Calculated properties

According to r²SCAN, K$_2$(ClO$_2$)(ClO$_4$) (P2$_1$/m, No. 11) has an electronic permittivity by r2SCAN of 2.22.